Computed values

At the vdW-DF2 level, the Ti2CN(11-20) surface in R-3m (9.1 Å thick) shows a DOS near EF (about ±0.2 eV) of 0.485 states/eV per atom.
According to DFT-PBE, a (001)-cut slab of In (indium) (about 11 Å thick, with tin in place of the outermost indium) has a DOS near EF (about ±0.2 eV) of 0.495 states/eV per atom.
According to WC, the Rh2CeP2(100) surface in P4/nmm (4.1 Å thick) has a DOS near EF (about ±0.2 eV) of 1.189 states/eV per atom.
According to DFT-PBE, the (111) surface plane of Li3As (lithium arsenide) in Pm-3m (11.4 Å thick) has a DOS near EF (about ±0.2 eV) of 0.428 states/eV per atom.
At the DFT (LDA) level, the (010) surface plane of TiSi (titanium monosilicide) in Cmmm (16.4 Å thick) shows a DOS near EF (about ±0.2 eV) of 0.633 states/eV per atom.
At the DFT-PBE level, the (11-20) surface of CoSi2 in P-3m1 (5.6 Å film) shows a DOS near EF (about ±0.2 eV) of 0.844 states/eV per atom.
According to DFT (LDA), the (110) surface plane of TiN (titanium nitride) (10.5 Å thick) has a DOS near EF (about ±0.2 eV) of 0.471 states/eV per atom.
At the DFT-PBEsol level, the MnP-type palladium monosilicide(001) surface (9.2 Å thick) shows a DOS near EF (about ±0.2 eV) of 0.450 states/eV per atom.
According to PBE+rVV10L, the (001) surface plane of Ir (iridium) (9.6 Å thick) has a DOS near EF (about ±0.2 eV) of 1.011 states/eV per atom.
At the DFT-PBEsol level, a (11-20)-cut slab of TaVC2 (slab thickness ca. 9 Å, Miller indices {110} referred to the underlying cubic lattice) shows a DOS near EF (about ±0.2 eV) of 0.476 states/eV per atom.
According to DFT-PBEsol, a (010)-cut slab of SnSiO4 (film thickness ca. 10 Å, Miller indices {110} in the underlying tetragonal lattice, S substitution at the outermost O positions) has a DOS near EF (about ±0.2 eV) of 0.089 states/eV per atom.
At the DFT-r2SCAN level, the VNb2HfC4(11-20) surface in R3m (4.7 Å thick) shows a DOS near EF (about ±0.2 eV) of 0.443 states/eV per atom.